formula, case, theory, remark, result
α-cristobalite SiO2(101) with a single-silanol density of 4.9 nm⁻², "band of the antisymmetric C-H stretch of CH3 bonded to Al (4 modes per cell) at the reacting site after the step Hf-O-H* + AlMe3 → Hf-O-AlMe2* + CH4 (earlier: HfCl4 binds at O-H and loses Cl as HCl, then H2O replaces the grafted group's Cl with OH, releasing HCl (three times)), 1.6 nm² cell", DFT-PBEsol, not checked against measurements; the product may have lower forms, "infrared intensity I⊥ (per cell, field perpendicular to the surface plane) 11 km/mol"
hydroxylated monoclinic HfO2(-111) with terminal and bridging OH densities of 2.3 and 2.3 nm⁻² respectively, "band of the antisymmetric Hf-O stretch of O bonded to four Hf (one mode per cell) at the reacting site before the step (O)2HfCl2* + H2O → (O)2HfCl(OH)* + HCl (earlier: HfCl4 binds at O-H and loses Cl as HCl, then the grafted group loses Cl as HCl to another O-H), 1.3 nm² cell", DFT-PBEsol, "not checked against measurements; less sure, as it couples to atoms that were held; rough, from few k-points", "integrated IR absorption intensity per cell, summed over both in-plane polarisations 340 km/mol"
otherwise H-covered Si(110), "band of the bend of SiH bonded to three Si (6 modes per cell) at the reacting site after the step SiHCl3(g) → SiHCl2* + Cl* (at two bonded surface atoms (bare Si and bare Si)), 1.3 nm² cell", r2SCAN+rVV10, not checked against measurements; the product may have lower forms, "infrared intensity I⊥ (per cell, field perpendicular to the surface plane) 2.9 km/mol"
"NH2/NH-terminated β-Si3N4(10-10) (4.5 NH2 nm⁻², 4.5 NH nm⁻²)", "band of the scissor of NH2 bonded to Si (mixed with the scissor of NH2 bonded to Hf and Si; the higher in wavenumber of 2 such; one mode per cell) at the reacting site after the step N-H* + Hf(NMe2)4 → N-Hf(NMe2)3* + HNMe2, 1.3 nm² cell", DFT-PBEsol, not checked against measurements; the product may have lower forms, "infrared intensity I⊥ (per cell, field perpendicular to the surface plane) 7.7 km/mol"